DFT results

According to rev-vdW-DF2, Sn₃MoSe₈ [P3m1] has a density of 6.032 g/cm³, a mean distance to the nearest neighbour of 2.692 Å, a lattice constant a of 3.748 Å, a lattice constant c of 24.53 Å and a mean distance from the Se site to its 3 nearest neighbours of 2.692 Å. Experimentally, Fe3Ge (P63/mmc) has a = 5.174, c = 4.222 Å (DO19 (Ni3Sn type), powder, X-ray diffraction). According to PBEsol, epsilon-Fe₃Ge has a density of 8.685 g/cm³, a mean distance to the nearest neighbour of 2.480 Å, a lattice constant a of 5.058 Å, a lattice constant c of 4.145 Å and a mean distance from the Ge site to its 12 nearest neighbours of 2.543 Å. At the r2SCAN+rVV10 level, Ti₃Te₄ [R3̄m] shows a density of 6.011 g/cm³, a mean distance to the nearest neighbour of 2.717 Å, a lattice constant a of 3.711 Å, a lattice constant c of 45.43 Å and a mean distance from the Ti site to its 6 nearest neighbours of 2.818 Å. At the r2SCAN level, TlCuRb₂F₆ [Fm3̄m] shows a density of 5.581 g/cm³, a mean distance to the nearest neighbour of 2.256 Å and a lattice constant a of 8.697 Å. Measurements on SnCuPd2 (cabriite, Pmmm) at ambient pressure find a density of 11.1 g/cm³. At the r2SCAN level, SnCuPd₂ [Fm3̄m] (at 4 GPa) shows a density of 10.92 g/cm³, a mean distance to the nearest neighbour of 2.692 Å and a shortest distance from Pd to another atom of 2.692 Å. According to r2SCAN+D3(BJ), C₁₀H₈P₃O₆V [C2] has a density of 1.882 g/cm³, a mean distance to the nearest neighbour of 1.246 Å, a lattice constant a of 10.24 Å, a lattice constant b of 11.47 Å, a lattice constant c of 6.859 Å and a β of the conventional cell of 126.3 °. According to PBEsol, Al₂Cu₃Co [P4mm] has a density of 7.064 g/cm³, a mean distance to the nearest neighbour of 2.464 Å, a lattice constant a of 2.916 Å, a lattice constant c of 8.395 Å and a mean distance from the Cu site to its 8 nearest neighbours of 2.505 Å. According to PBEsol, ScYLi₂Te₄ [P2/m] has a density of 5.210 g/cm³, a mean distance to the nearest neighbour of 2.945 Å, a lattice constant a of 7.256 Å, a lattice constant b of 4.188 Å, a lattice constant c of 7.311 Å and a β of the conventional cell of 109.3 °. At the r2SCAN level, Pb₃Pt₂ [P3̄m1] shows a density of 13.71 g/cm³, a mean distance to the nearest neighbour of 2.846 Å, a lattice constant a of 4.627 Å, a lattice constant c of 6.606 Å and a mean distance from the Pb site to its first shell of neighbours of 3.196 Å. According to r2SCAN, Zn₃Be₂Se₃Te₂ [R3m] has a density of 5.159 g/cm³, a mean distance to the nearest neighbour of 2.376 Å, a lattice constant a of 4.007 Å, a lattice constant c of 49.05 Å and a mean distance from the Be site to its 4 nearest neighbours of 2.376 Å. At the HSE06 level, silver zinc phosphate (AgZnPO₄) [I4̄] shows a density of 4.540 g/cm³, a mean distance to the nearest neighbour of 1.720 Å, a lattice constant a of 4.894 Å and a mean distance from the P site to its 4 nearest neighbours of 1.536 Å. At the r2SCAN level, Ni₂Pd₂Hf₃P₄ [Pm] shows a density of 9.669 g/cm³, a mean distance to the nearest neighbour of 2.393 Å, a lattice constant a of 6.391 Å, a lattice constant b of 3.726 Å, a lattice constant c of 7.138 Å and a β of the conventional cell of 91.21 °. At the PBEsol level, KNi2IO6 [R3] (remark: not the ground state; doubtful: the run may have ended in a false, metastable or unconverged electronic or spin state) shows a density of 5.299 g/cm³, a lattice constant a of 5.305 Å and a lattice constant c of 14.63 Å. At the HSE06 level, Rb4NaH5 [R-3m] shows a density of 2.517 g/cm³, a mean distance to the nearest neighbour of 2.878 Å, a lattice constant a of 4.087 Å, a lattice constant c of 50.60 Å and a mean distance from the Na site to its 6 nearest neighbours of 2.700 Å. According to PBEsol, ZnMn [P4/mmm] has a density of 7.832 g/cm³, a mean distance to the nearest neighbour of 2.593 Å, a lattice constant a of 2.690 Å, a lattice constant c of 3.526 Å and a mean distance from the Mn site to its 12 nearest neighbours of 2.625 Å. According to PBEsol, PtLa [P6₃/mmc] has a density of 10.79 g/cm³, a mean distance to the nearest neighbour of 2.914 Å, a lattice constant a of 4.580 Å, a lattice constant c of 5.660 Å and a mean distance from the La site to its 6 nearest neighbours of 2.999 Å. According to PBEsol, MoErO₄ [I4₁/amd] has a density of 6.314 g/cm³, a mean distance to the nearest neighbour of 1.879 Å, a lattice constant a of 7.284 Å, a lattice constant c of 6.487 Å and a mean distance from the Er site to its 8 nearest neighbours of 2.412 Å. At the HSE06+D3 level, Si₂H₂Cl₄ [P2₁/c] shows a density of 1.649 g/cm³, a mean distance to the nearest neighbour of 1.758 Å, a lattice constant a of 7.261 Å, a lattice constant b of 6.742 Å, a lattice constant c of 8.543 Å and a β of the conventional cell of 105.7 °. At the PBEsol level, Mn4Pd3Ni [I4/mmm] shows a density of 8.983 g/cm³, a mean distance to the nearest neighbour of 2.611 Å, a lattice constant a of 4.079 Å, a lattice constant c of 13.28 Å and a mean distance from the Pd site to its 8 nearest neighbours of 2.642 Å. At the r2SCAN level, Cs₂Cd₂SbBi [P4mm] shows a density of 5.949 g/cm³, a mean distance to the nearest neighbour of 3.290 Å, a lattice constant a of 5.038 Å, a lattice constant c of 9.034 Å and a mean distance from the Sb site to its 4 nearest neighbours of 3.007 Å. At the r2SCAN+D3(BJ) level, Ta₂WS₂Se₄ [P3m1] shows a density of 8.028 g/cm³, a mean distance to the nearest neighbour of 2.531 Å, a lattice constant a of 3.352 Å, a lattice constant c of 19.67 Å and a mean distance from the Ta site to its 6 nearest neighbours of 2.571 Å. When IrMn3 (L12 (AuCu3 type), Pm-3m) is measured, the density is 11070 kg/m³, or 11.07 g/cm³. At the r2SCAN level, IrMn₃ [Pm3̄n] (remark: not the ground state) shows a density of 9.837 g/cm³, a mean distance to the nearest neighbour of 2.543 Å, a lattice constant a of 4.940 Å and a mean distance from the Mn site to its 14 nearest neighbours of 2.870 Å. According to HSE06, VNaN₂ [Fd3̄m] has a density of 2.518 g/cm³, a mean distance to the nearest neighbour of 2.163 Å, a lattice constant a of 8.133 Å and a mean distance from the Na site to its 20 nearest neighbours of 3.432 Å. According to HSE06+D3, AlSBr [C2/m] has a density of 2.777 g/cm³, a mean distance to the nearest neighbour of 2.259 Å, a lattice constant a of 14.26 Å, a lattice constant b of 3.692 Å, a lattice constant c of 6.798 Å and a β of the conventional cell of 111.7 °.